r2SCAN+rVV10//rev-vdW-DF2 gives MoF6(g) + 2 Al(CH3)3(g) → Mo(s) + 2 AlF3(g) + 3 C2H6(g) (remark: this method missed its lab check, putting depositions too far uphill) an electronic reaction energy of -7.99 eV, a reaction free energy with each gas at 1 bar (200 °C) of -8.55 eV, a reaction free energy with each gas at 1 bar (300 °C) of -8.71 eV and a reaction free energy with each gas at 1 bar (400 °C) of -8.85 eV. optB88-vdW//rev-vdW-DF2 gives the reaction Ru(hfac)2(CO)2(g) + BH3(g) → Ru(s) + BH2OC(CF3)(CHC(CF3)(O))(g) + Hhfac(g) + 2 CO(g) (Hhfac: hexafluoroacetylacetone (enol), hfac: hexafluoroacetylacetonate) (remark: this method missed its lab check, putting depositions too far uphill) an electronic reaction energy of 0.59 eV, a reaction free energy with each gas at 1 bar (200 °C) of -1.10 eV, a reaction free energy with each gas at 1 bar (300 °C) of -1.45 eV and a reaction free energy with each gas at 1 bar (400 °C) of -1.78 eV. rev-vdW-DF2 gives the reaction 7/2 [AlCl3]2(g) + ZrF4(g) + 21/2 H2(g) → ZrAl3(s) + 4 AlF(g) + 21 HCl(g) (remark: this method missed its lab check, putting depositions too far uphill) an electronic reaction energy of 30.06 eV, a reaction free energy with each gas at 1 bar (200 °C) of 22.61 eV, a reaction free energy with each gas at 1 bar (300 °C) of 21.10 eV and a reaction free energy with each gas at 1 bar (400 °C) of 19.62 eV. RPBE//rev-vdW-DF2 gives the reaction 2 Ni(CH2CHCH2)Cp(g) + 6 Al(CH3)2Cl(g) → Ni2Al3(s) + 3 Al(CH3)Cl2(g) + 7 C2H2(g) + 11 CH3(g) (remark: this method missed its lab check, putting depositions too far uphill) an electronic reaction energy of 27.83 eV, a reaction free energy with each gas at 1 bar (200 °C) of 17.20 eV, a reaction free energy with each gas at 1 bar (300 °C) of 15.31 eV and a reaction free energy with each gas at 1 bar (400 °C) of 13.42 eV. r2SCAN+rVV10//rev-vdW-DF2 gives the reaction Ir(acac)3(g) + 3 chd(g) → Ir(s) + 7/2 C6H6(g) + 6 CH3CHO(g) (acac: acetylacetonate, chd: 1,3-cyclohexadiene) (remark: this method missed its lab check, putting depositions too far uphill) an electronic reaction energy of 1.15 eV, a reaction free energy with each gas at 1 bar (200 °C) of -3.82 eV, a reaction free energy with each gas at 1 bar (300 °C) of -4.74 eV and a reaction free energy with each gas at 1 bar (400 °C) of -5.66 eV. r2SCAN+rVV10//rev-vdW-DF2 gives the reaction Ni(EtCp)2(g) + 14 H2O2(g) → Ni(s) + 14 CO2(g) + 23 H2(g) (remark: this method missed its lab check, putting depositions too far uphill) an electronic reaction energy of -34.90 eV, a reaction free energy with each gas at 1 bar (200 °C) of -51.40 eV, a reaction free energy with each gas at 1 bar (300 °C) of -53.94 eV and a reaction free energy with each gas at 1 bar (400 °C) of -56.50 eV. optB88-vdW//rev-vdW-DF2 predicts that the reaction WH2Cp2(g) + 10 HCOOH(g) → W(s) + 20 CO(g) + 16 H2(g) (remark: this method missed its lab check, putting depositions too far uphill) has an electronic reaction energy of 21.43 eV, a reaction free energy with each gas at 1 bar (200 °C) of 0.76 eV, a reaction free energy with each gas at 1 bar (300 °C) of -2.71 eV and a reaction free energy with each gas at 1 bar (400 °C) of -6.20 eV. RPBE//rev-vdW-DF2 gives the balanced reaction RuCl2(CO)3(g) + 5/3 Al(CH3)3(g) → RuAl(s) + 2/3 AlCl3(g) + 5/2 C2H6(g) + 3 CO(g) (remark: this method missed its lab check, putting depositions too far uphill) an electronic reaction energy of -2.58 eV, a reaction free energy with each gas at 1 bar (200 °C) of -4.24 eV, a reaction free energy with each gas at 1 bar (300 °C) of -4.58 eV and a reaction free energy with each gas at 1 bar (400 °C) of -4.91 eV. RPBE//rev-vdW-DF2 predicts that the reaction Ni(tmeda)Cl2(g) + 5/3 Al(CH3)3(g) → NiAl(s) + 2/3 AlCl3(g) + tmeda(g) + 5/2 C2H4(g) + 5/2 H2(g) (tmeda: tetramethylethylenediamine) (remark: this method missed its lab check, putting depositions too far uphill) has an electronic reaction energy of -0.32 eV, a reaction free energy with each gas at 1 bar (200 °C) of -3.03 eV, a reaction free energy with each gas at 1 bar (300 °C) of -3.49 eV and a reaction free energy with each gas at 1 bar (400 °C) of -3.95 eV. optB88-vdW//rev-vdW-DF2 gives the reaction AlH(CH3)2(g) → 1/4 Al4C3(s) + H2(g) + 5/4 CH4(g) (remark: this method missed its lab check, putting depositions too far uphill) an electronic reaction energy of -1.33 eV, a reaction free energy with each gas at 1 bar (200 °C) of -1.72 eV, a reaction free energy with each gas at 1 bar (300 °C) of -1.79 eV and a reaction free energy with each gas at 1 bar (400 °C) of -1.85 eV. rev-vdW-DF2 gives the reaction 3 HfSi(s) + SiCl4(g) → 2 HfSi2(s) + HfCl4(g) (remark: this method missed its lab check, putting depositions too far uphill) an electronic reaction energy of -1.18 eV, a reaction free energy with each gas at 1 bar (200 °C) of -1.35 eV, a reaction free energy with each gas at 1 bar (300 °C) of -1.38 eV and a reaction free energy with each gas at 1 bar (400 °C) of -1.42 eV. optB88-vdW//rev-vdW-DF2 gives the reaction 1/3 [CuCl]3(g) + 1/2 CH3CH2OH(g) → Cu(s) + 1/2 CH3CHO(g) + HCl(g) (remark: this method missed its lab check, putting depositions too far uphill) an electronic reaction energy of 0.25 eV, a reaction free energy with each gas at 1 bar (200 °C) of -0.27 eV, a reaction free energy with each gas at 1 bar (300 °C) of -0.35 eV and a reaction free energy with each gas at 1 bar (400 °C) of -0.43 eV. r2SCAN+rVV10//rev-vdW-DF2 predicts that the reaction Cu(hfac)2(g) + 2 Al(C2H5)3(g) → CuAl2(s) + 3/2 CF3CHCHC(CF3)O(g) + 6 C2H4(g) + 5/2 CO(g) + H2(g) + 3 HF(g) (hfac: hexafluoroacetylacetonate) (remark: this method missed its lab check, putting depositions too far uphill) has an electronic reaction energy of 6.78 eV, a reaction free energy with each gas at 1 bar (200 °C) of -1.81 eV, a reaction free energy with each gas at 1 bar (300 °C) of -3.43 eV and a reaction free energy with each gas at 1 bar (400 °C) of -5.02 eV. rev-vdW-DF2 gives the reaction Ti(CH3CH(CH3)O)4(g) + 2 SiHCl3(g) → TiSi2(s) + 4 CH3C(CH3)O(g) + 6 HCl(g) (remark: this method missed its lab check, putting depositions too far uphill) an electronic reaction energy of 9.99 eV, a reaction free energy with each gas at 1 bar (200 °C) of 4.20 eV, a reaction free energy with each gas at 1 bar (300 °C) of 3.15 eV and a reaction free energy with each gas at 1 bar (400 °C) of 2.10 eV. RPBE//rev-vdW-DF2 gives the reaction 1/2 [ScCl3]2(g) + 12 Al(CH3)2Cl(g) → Al3Sc(s) + 6 Al(CH3)Cl2(g) + 3 AlCl(g) + 18 CH3(g) (remark: this method missed its lab check, putting depositions too far uphill) an electronic reaction energy of 35.59 eV, a reaction free energy with each gas at 1 bar (200 °C) of 25.00 eV, a reaction free energy with each gas at 1 bar (300 °C) of 23.15 eV and a reaction free energy with each gas at 1 bar (400 °C) of 21.31 eV. r2SCAN+rVV10//rev-vdW-DF2 predicts that the reaction RhCp(CO)2(g) + 29/2 O3(g) → Rh(s) + 7 CO2(g) + 29/2 O2(g) + 5/2 H2O(g) (remark: this method missed its lab check, putting depositions too far uphill) has an electronic reaction energy of -57.36 eV, a reaction free energy with each gas at 1 bar (200 °C) of -62.66 eV, a reaction free energy with each gas at 1 bar (300 °C) of -63.84 eV and a reaction free energy with each gas at 1 bar (400 °C) of -64.98 eV. rev-vdW-DF2 gives the reaction Co(CH2CHCH2)(CO)3(g) + 1/6 (CH3)2NNH2(g) → Co(s) + 3/2 CH2CCH2(g) + 3/2 CO2(g) + 1/3 HCN(g) (remark: this method missed its lab check, putting depositions too far uphill) an electronic reaction energy of 1.49 eV, a reaction free energy with each gas at 1 bar (200 °C) of -0.07 eV, a reaction free energy with each gas at 1 bar (300 °C) of -0.36 eV and a reaction free energy with each gas at 1 bar (400 °C) of -0.65 eV. optB88-vdW//rev-vdW-DF2 gives the reaction 0.6071 Mo5Si3(s) + SiH3N(CH3)2(g) → 1.036 MoSi2(s) + 1/4 Si3N4(s) + 2 MoC(s) + 9/2 H2(g) (remark: not checked against measurements) an electronic reaction energy of -1.42 eV, a reaction free energy with each gas at 1 bar (200 °C) of -3.69 eV, a reaction free energy with each gas at 1 bar (300 °C) of -4.01 eV and a reaction free energy with each gas at 1 bar (400 °C) of -4.34 eV. r2SCAN+rVV10//rev-vdW-DF2 gives the reaction of gaseous CoH(PF3)4 with 2/3 Si3H8(g) to give solid CoSi2, 4 PF3(g) and 19/6 H2(g) (remark: this method missed its lab check, putting depositions too far uphill) an electronic reaction energy of 1.10 eV, a reaction free energy with each gas at 1 bar (200 °C) of -2.77 eV, a reaction free energy with each gas at 1 bar (300 °C) of -3.49 eV and a reaction free energy with each gas at 1 bar (400 °C) of -4.21 eV. rev-vdW-DF2 gives the reaction Ti(N(CH3)2)2Cl2(g) + 2 (CH3)2NNH2(g) → TiN(s) + 4 CH3NCH2(g) + 2 H2(g) + 1/6 N2(g) + 2 HCl(g) + 2/3 NH3(g) (remark: this method missed its lab check, putting depositions too far uphill) an electronic reaction energy of 2.91 eV, a reaction free energy with each gas at 1 bar (200 °C) of -1.89 eV, a reaction free energy with each gas at 1 bar (300 °C) of -2.68 eV and a reaction free energy with each gas at 1 bar (400 °C) of -3.49 eV. optB88-vdW//rev-vdW-DF2 gives the reaction 4 Ti(CH3)Cl3(g) → Ti(s) + 3 TiCl4(g) + 4 CH3(g) (remark: this method missed its lab check, putting depositions too far uphill) an electronic reaction energy of 7.15 eV, a reaction free energy with each gas at 1 bar (200 °C) of 5.08 eV, a reaction free energy with each gas at 1 bar (300 °C) of 4.70 eV and a reaction free energy with each gas at 1 bar (400 °C) of 4.34 eV. RPBE//rev-vdW-DF2 gives the reaction 5 MoH2Cp2(g) + 3/2 Si2H6(g) → Mo5Si3(s) + 10 CpH(g) + 9/2 H2(g) (remark: this method missed its lab check, putting depositions too far uphill) an electronic reaction energy of -3.85 eV, a reaction free energy with each gas at 1 bar (200 °C) of -9.32 eV, a reaction free energy with each gas at 1 bar (300 °C) of -10.49 eV and a reaction free energy with each gas at 1 bar (400 °C) of -11.64 eV. RPBE//rev-vdW-DF2 gives the reaction Pt(CH3)2(cod)(g) + 10 HCOOH(g) → Pt(s) + 20 CO(g) + 19 H2(g) (cod: 1,5-cyclooctadiene) (remark: this method missed its lab check, putting depositions too far uphill) an electronic reaction energy of 21.76 eV, a reaction free energy with each gas at 1 bar (200 °C) of -1.48 eV, a reaction free energy with each gas at 1 bar (300 °C) of -5.32 eV and a reaction free energy with each gas at 1 bar (400 °C) of -9.20 eV. r2SCAN+rVV10//rev-vdW-DF2 predicts that the reaction MoF6(g) + 3/2 N2H4(g) → MoN(s) + N2(g) + 6 HF(g) (remark: this method missed its lab check, putting depositions too far uphill) has an electronic reaction energy of 0.28 eV, a reaction free energy with each gas at 1 bar (200 °C) of -3.00 eV, a reaction free energy with each gas at 1 bar (300 °C) of -3.61 eV and a reaction free energy with each gas at 1 bar (400 °C) of -4.22 eV. RPBE//rev-vdW-DF2 gives the reaction Cu(hfac)(vtms)(g) + [Al(N(CH3)2)3]2(g) → CuAl(s) + Al(N(CH3)2)2(hfac)(g) + vtms(g) + 2 HN(CH3)2(g) + 2 CH3NCH2(g) (hfac: hexafluoroacetylacetonate, vtms: vinyltrimethylsilane, SiC5H12) (remark: this method missed its lab check, putting depositions too far uphill) an electronic reaction energy of 1.16 eV, a reaction free energy with each gas at 1 bar (200 °C) of -2.48 eV, a reaction free energy with each gas at 1 bar (300 °C) of -3.17 eV and a reaction free energy with each gas at 1 bar (400 °C) of -3.87 eV. RPBE//rev-vdW-DF2 predicts that the reaction TaCl5(g) + H2(g) + NH3(g) → TaN(s) + 5 HCl(g) (remark: this method missed its lab check, putting depositions too far uphill) has an electronic reaction energy of 2.58 eV, a reaction free energy with each gas at 1 bar (200 °C) of 1.14 eV, a reaction free energy with each gas at 1 bar (300 °C) of 0.90 eV and a reaction free energy with each gas at 1 bar (400 °C) of 0.65 eV. r2SCAN+rVV10//rev-vdW-DF2 gives the reaction 2 Co(acac)3(g) + 9 Al(CH3)3(g) → Co2Al9(s) + 9/2 CH3CHCH2(g) + 15/2 C2H4(g) + 12 CO(g) + 33/2 CH4(g) (acac: acetylacetonate) (remark: this method missed its lab check, putting depositions too far uphill) an electronic reaction energy of 12.62 eV, a reaction free energy with each gas at 1 bar (200 °C) of -7.12 eV, a reaction free energy with each gas at 1 bar (300 °C) of -10.92 eV and a reaction free energy with each gas at 1 bar (400 °C) of -14.65 eV. RPBE//rev-vdW-DF2 predicts that the reaction Mo((CH3)3CN)2(N(CH3)2)2(g) + Si2H6(g) → MoSi2(s) + 2 (CH3)3CNH2(g) + 2 CH3NCH2(g) + 2 H2(g) (remark: this method missed its lab check, putting depositions too far uphill) has an electronic reaction energy of -1.21 eV, a reaction free energy with each gas at 1 bar (200 °C) of -3.70 eV, a reaction free energy with each gas at 1 bar (300 °C) of -4.21 eV and a reaction free energy with each gas at 1 bar (400 °C) of -4.71 eV. optB88-vdW//rev-vdW-DF2 predicts that the reaction 1/2 [ScI3]2(g) + 7/2 Si2Cl6(g) → ScSi(s) + 3 SiCl4(g) + 3 SiCl3I(g) (remark: this method missed its lab check, putting depositions too far uphill) has an electronic reaction energy of 1.49 eV, a reaction free energy with each gas at 1 bar (200 °C) of 0.26 eV, a reaction free energy with each gas at 1 bar (300 °C) of 0.04 eV and a reaction free energy with each gas at 1 bar (400 °C) of -0.17 eV. rev-vdW-DF2 gives the reaction 31 Ni(EtCp)2(g) + 12 SiHCl3(g) + 167 H2(g) → Ni31Si12(s) + 217 C2H4(g) + 36 HCl(g) (remark: this method missed its lab check, putting depositions too far uphill) an electronic reaction energy of 48.00 eV, a reaction free energy with each gas at 1 bar (200 °C) of 6.39 eV, a reaction free energy with each gas at 1 bar (300 °C) of -5.42 eV and a reaction free energy with each gas at 1 bar (400 °C) of -16.49 eV. r2SCAN+rVV10//rev-vdW-DF2 predicts that the reaction 2 Ni(Me-amd)2(g) + 3 SiH2I2(g) → Ni2Si(s) + 2 SiI3N(C(CH3)(NCH3))(CH3)(g) + 2 HMe-amd(g) + 2 H2(g) (HMe-amd: N,N'-dimethylacetamidine, Me-amd: N,N'-dimethylacetamidinate) (remark: this method missed its lab check, putting depositions too far uphill) has an electronic reaction energy of -6.00 eV, a reaction free energy with each gas at 1 bar (200 °C) of -6.04 eV, a reaction free energy with each gas at 1 bar (300 °C) of -6.10 eV and a reaction free energy with each gas at 1 bar (400 °C) of -6.16 eV. rev-vdW-DF2 predicts that the reaction 3 MoF6(g) + 7 SiH3CH3(g) → Mo3Si(s) + 6 SiF3CH3(g) + 21/2 H2(g) + CH3(g) (remark: this method missed its lab check, putting depositions too far uphill) has an electronic reaction energy of -19.56 eV, a reaction free energy with each gas at 1 bar (200 °C) of -23.83 eV, a reaction free energy with each gas at 1 bar (300 °C) of -24.63 eV and a reaction free energy with each gas at 1 bar (400 °C) of -25.46 eV.